With LAK on r2SCAN geometries, we obtain for a Zn atom (neighbours O at 1.95, 1.97, 2.00 and 2.12 Å; nearest metal Zn at 2.82 Å; 4.72 Å from the defect) at an O vacancy holding one H (charge 0; as H on metal; the missing O was bonded to 1 In, 2 Ga and 1 Zn; nearest metals Zn at 1.7 Å, Ga at 1.9 Å, Ga at 2.3 Å, In at 2.7 Å and Ga at 3.2 Å) in In-Ga-Zn oxide (amorphous, 1:3:6 metal atomic ratio) (remark: a learned potential made the glass; it may ionize in a larger cell; this form is never the stable one in HSE06) a net s spin on the atom (in its PAW sphere) of 0.007 electrons, a net p spin on the atom (in its PAW sphere) of 0.012 electrons and a net d spin on the atom (in its PAW sphere) of 0.015 electrons.
With DFT-r2SCAN, we obtain for an In atom (neighbours O at 2.02, 2.09, 2.10, 2.11 and 2.48 Å; nearest metal Ga at 3.13 Å; 5.6 Å from the defect) at an O vacancy holding one H (charge 0; as H on metal; the missing O was bonded to 1 In, 2 Ga and 1 Zn; nearest metals Ga at 1.9 Å, Zn at 2.1 Å, Ga at 2.5 Å, In at 2.7 Å and Ga at 3.3 Å) in In-Ga-Zn oxide (amorphous, 2:3:1 metal atomic ratio) (remark: a learned potential made the glass; it may ionize in a larger cell; this form is never the stable one in HSE06) a net s spin on the atom (in its PAW sphere) of 0.007 electrons, a net p spin on the atom (in its PAW sphere) of 0.003 electrons and a net d spin on the atom (in its PAW sphere) of 0.001 electrons.
With DFT-r2SCAN, we obtain for a Ga atom (neighbours O at 1.82, 1.85 and 1.88 Å; nearest metal Ga at 2.91 Å; 1.63 Å from the defect) with the most spin in its sphere at an O vacancy (charge +1; the missing O was bonded to 3 Ga; nearest metals Ga at 1.6 Å, Ga at 2.1 Å, Ga at 2.2 Å, Ga at 3.1 Å and Zn at 3.3 Å) in amorphous Ga-Zn oxide (Ga:Zn = 2:1) (remark: a learned potential made the glass; this form is never the stable one in HSE06) a net s spin on the atom (in its PAW sphere) of 0.113 electrons, a net p spin on the atom (in its PAW sphere) of 0.123 electrons and a net d spin on the atom (in its PAW sphere) of 0.005 electrons.
Calculations on an In atom (neighbours O at 2.09, 2.09, 2.16 and 2.24 Å; H at 2.23 Å; nearest metal Ga at 2.83 Å; 2.1 Å from the defect) at an O vacancy with one H 3.0 Å away (charge 0; as H on metal; the missing O was bonded to 2 In, 1 Ga and 1 Zn; the metals nearest to the vacant site are In at 2.0 Å, In at 2.1 Å, In at 2.5 Å, Zn at 2.6 Å and Ga at 3.2 Å) in amorphous In-Ga-Zn oxide (In:Ga:Zn = 3:1:1) with HSE06 on r2SCAN geometries (remark: a learned potential made the glass; this form is never the stable one in HSE06) yield a net s spin on the atom (in its PAW sphere) of 0.051 electrons, a net p spin on the atom (in its PAW sphere) of 0.037 electrons and a net d spin on the atom (in its PAW sphere) of 0.010 electrons.